DFT results

wurtzite gallium(III) nitride (space group P63mc), manganese–boron defect pair (MnGa–BGa), charge -1, spin 5/2, about C1 symmetry, nucleus: Ga with 4 N at 1.91 to 1.96 Å, 3.2 Å from the atom with the most spin / PBEsol on HSE06 geometries / quadrupole coupling eQVzz/h of ⁶⁹Ga -8.54 MHz / net spin on the atom (in its Voronoi cell) 0.009 electrons